## monoclinic Al₁₁RuY [C2/m], Sr-for-Y substitution, 1 in 4
GGA-PBEsol results
substitution energy: 0.53 eV